[r²SCAN+rVV10//rev-vdW-DF2] elementary step N2H4* ⟶ NH2NH* + H* on a Ru(10-15) surface precovered with 2,4-dimethylpentadienyl (C7H11) at 1.2 nm⁻², 1.69 nm² cell, dmpd: 2,4-dimethylpentadienyl (remark: the same calculation in rev-vdW-DF2 missed its lab check on clean surfaces' barriers; any barrier to entering the layer is left out): TS energy vs. gas-phase reactant = -1.15 eV
[rev-vdW-DF2] β-Si3N4(0001) with 6.0 NH2 and 6.0 NH per nm², band of the antisymmetric Si-N stretch of NH bonded to two Si (2 modes per cell) at the reacting site before the step N-H* + MoCl5 → N-MoCl4* + HCl, 1.5 nm² cell (remark: such values missed their lab check in r2SCAN+rVV10; less sure, as it couples to atoms that were held): intensity-weighted centroid of the harmonic frequencies = 924 cm-1
[DFT (r2SCAN)] baddeleyite (zirconia), N–N defect pair (NO–NO), charge +1, at a 3-fold site of O, C1 symmetry, atom: the other of the defect's two N, with 1 N and 2 Zr as neighbours: largest principal self-force constant with all other atoms frozen = 37.0 eV/Å², self-force constant along the middle principal axis with the rest of the lattice frozen = 16.3 eV/Å², on-site force constant along the softest direction (all other atoms fixed) = 5.43 eV/Å²
[PBE0-D3(BJ)//ωB97X-D3(BJ)] product adduct in the gas-phase ligand-exchange reaction of GeH4 with Al(CH3)2Cl to give GeH3Cl and AlH(CH3)2, multiplicity: singlet (remark: not checked against measurements): H(298 K) − ΣH(free reactants, 298 K) = 67.0 kJ/mol